First-principles data

We ran r2SCAN+U on LiCdMoF6 in P-31c and found that its 11 component of the elastic stiffness tensor in Voigt notation is 108 GPa, its 12 component of the elastic stiffness tensor in Voigt notation is 58.2 GPa, its 13 component of the elastic stiffness tensor in Voigt notation is 60.6 GPa, its 33 component of the elastic stiffness tensor in Voigt notation is 81.8 GPa, its 44 component of the elastic stiffness tensor in Voigt notation is 40.3 GPa and its 15 component of the elastic stiffness tensor in Voigt notation is 7.7 GPa.
When cubic Li₄CrF₇ (lithium chromium fluoride) in F4̄3m is calculated with r2SCAN+U, the me* is 2.40 m_0.
We ran r2SCAN on trigonal ZnNb₆Te₈ (zinc niobium telluride) in P3̄ and found that its average net Bader charge per Zn atom is 0.14 e, its average net Bader charge per Nb atom is 0.98 e and its average net Bader charge per Te atom is -0.75 e.
We ran r2SCAN+rVV10 on rhombohedral intermetallic Ba₈SrAu₆ in R3̄ and found that its heat of formation is -0.58 eV per atom.
When hexagonal CsLuS₂ (cesium lutetium sulfide) in P6₃/mmc is calculated with r2SCAN+rVV10, the absolute value of the nuclear quadrupole coupling constant of lutetium is 400 MHz, the Lu NQR frequency ν_NQR (highest line) is 85.7 MHz, the zz component of the S electric-field-gradient tensor in its principal axis system is -0.47 ×10²¹ V/m², the sulfur electric field gradient (EFG) asymmetry parameter is 0.00, the absolute value of the nuclear quadrupole coupling constant of sulfur is 0.793 MHz and the S NQR frequency ν_NQR (highest line) is 0.396 MHz.
When tetragonal intermetallic LaRh₄Zn₈ in I4/mmm is calculated with r2SCAN, the La 5d partial density of states at the Fermi level per eV per La atom is 0.87, the La 4f partial density of states at the Fermi level per eV per La atom is 0.048, the Rh 4d partial density of states at the Fermi level per eV per Rh atom is 0.45 and the Zn 3d partial density of states at the Fermi level per eV per Zn atom is 0.011.
When La4IrAsS2 in P2/m is calculated with r2SCAN+rVV10, the Im ε_inter at ħω = 0.5 eV is 26, the Im ε_inter at ħω = 0.75 eV is 10, the Im ε_inter at ħω = 1 eV is 4.7, the Im ε_inter at ħω = 1.25 eV is 3.4, the Im ε_inter at ħω = 1.5 eV is 3.9 and the Im ε_inter at ħω = 2 eV is 4.8.
We ran r2SCAN on La2Pt4AsP3 in P-4m2 and found that its density of states at the Fermi energy is 0.25 per eV per atom.
We ran r2SCAN on orthorhombic Y₃Pt₄Si₄ (yttrium platinum silicide) in Immm and found that its modulus of rigidity is 41.1 GPa, its tensile modulus is 112 GPa, its Poisson's ratio (μ) is 0.36, its crystal density is 9.43 g/cc, its bulk modulus B is 126 GPa and its universal anisotropy is 1.4.
When RbKMnBr4 in P21/m is calculated with r2SCAN+U+rVV10, the magnetization M is 0.00 μ_B/atom.
When orthorhombic Ba₂ZrS₄ (barium zirconium sulfide) in Pnma is calculated with r2SCAN+rVV10, the electron effective mass along a is 0.51 m_0, the me*[001] is 0.66 m_0 and the effective electron mass in the b direction is 0.71 m_0.
When orthorhombic CaMnSb₃ (calcium manganese antimonide) in Pbcm is calculated with r2SCAN, the Bader volume averaged over Ca sites is 15.0 Å³, the Bader volume averaged over Mn sites is 13.9 Å³ and the Bader volume averaged over Sb sites is 33.4 Å³.
When the 151Eu Mössbauer spectrum of rhombohedral Rb₂Eu(CO₃)₂ in R3̄m is calculated with r2SCAN, the Eu Mössbauer shift δ (w.r.t. EuF₃) is -14.0 mm/s, the Eu Mössbauer quadrupole coupling constant e²qQ is 0.61 mm/s, the zz component of the Eu electric-field-gradient tensor in its principal axis system is 0.48 ×10²¹ V/m² and the europium electric field gradient (EFG) asymmetry parameter is 0.00.
When monoclinic BiSnSe₃ (bismuth tin selenide) in P2₁/m is calculated with r2SCAN+rVV10, the 44 component of the elastic stiffness tensor in Voigt notation is 17.1 GPa, the 55 component of the elastic stiffness tensor in Voigt notation is 13.8 GPa, the 66 component of the elastic stiffness tensor in Voigt notation is 9.5 GPa, the 15 component of the elastic stiffness tensor in Voigt notation is 5.4 GPa, the 25 component of the elastic stiffness tensor in Voigt notation is 2.4 GPa and the 35 component of the elastic stiffness tensor in Voigt notation is 7.5 GPa.
We ran r2SCAN+rVV10 on rhombohedral NbTe₂ (niobium telluride) in R3m and found that its m(Nb) is 0.61 μ_B.
We ran r2SCAN on orthorhombic intermetallic MgPd₃Ag₂ in Cmmm and found that its plasma frequency is 5.62 eV, its Fermi-surface rms average of vF is 10.0 ×10⁵ m/s, its λ × ρ0 is 16.3 ×10⁻¹⁶ Ω m², its ωp,min is 5.46 eV, its ωp,max is 5.82 eV and its electrical resistivity times electron mean free path (ρ·λ) for transport along the best axis is 15.3 ×10⁻¹⁶ Ω m².
When orthorhombic Na₂Fe(PO₄)F in Pbcn is calculated with HSE06, the calculated minimum direct band gap is 3.68 eV.
When orthorhombic RbFeUS₃ (rubidium iron uranium sulfide) in Cmcm is calculated with r2SCAN, the nearest-neighbour Fe–S distance is 2.31 Å, the nearest-neighbour U–S distance is 2.73 Å and the nearest-neighbour Rb–S distance is 3.34 Å.
We ran r2SCAN on Nb2VMo3 in P4/mmm and found that its 11 component of the elastic stiffness tensor in Voigt notation is 386 GPa, its 12 component of the elastic stiffness tensor in Voigt notation is 147 GPa, its 13 component of the elastic stiffness tensor in Voigt notation is 148 GPa, its 33 component of the elastic stiffness tensor in Voigt notation is 391 GPa, its 44 component of the elastic stiffness tensor in Voigt notation is 43.5 GPa and its 66 component of the elastic stiffness tensor in Voigt notation is 46.3 GPa.
When monoclinic Ru₂Re(NH₃)₁₀Cl₁₀ in C2/m is calculated with r2SCAN+rVV10, the heat of formation is -0.63 eV per atom.
We ran r2SCAN on monoclinic SnGe₄Se₅ in C2/m and found that its optical dielectric constant (real part, 633 nm) is 19 and its optical dielectric constant (imaginary part, 633 nm) is 58.
We ran r2SCAN on monoclinic Ag₂TeS in P2₁ and found that its per-atom electron population of the occupied Ag(4d) states is 9.8, its silver 4d band centre (filled states only, valence band top at zero) is -3.97 eV, its per-atom electron population of the occupied Te(5s) states is 1.8, its tellurium 5s band centre (filled states only, valence band top at zero) is -11.28 eV, its per-atom electron population of the occupied Te(5p) states is 4.2 and its tellurium 5p band centre (filled states only, valence band top at zero) is -2.96 eV.
When Sr3Sc2(SeO3)6 in R-3c is calculated with r2SCAN, the E(VB) − E(VB−1) is 0.00 eV.
We ran r2SCAN on monoclinic Fr₂TaF₇ (francium tantalum fluoride) in C2/c and found that its zz component of the Fr electric-field-gradient tensor in its principal axis system is 14.9 ×10²¹ V/m², its francium electric field gradient (EFG) asymmetry parameter is 0.56, its zz component of the Ta electric-field-gradient tensor in its principal axis system is -17.5 ×10²¹ V/m², its tantalum electric field gradient (EFG) asymmetry parameter is 0.84, its absolute value of the nuclear quadrupole coupling constant of tantalum is 1345 MHz and its Ta NQR frequency ν_NQR (highest line) is 266 MHz.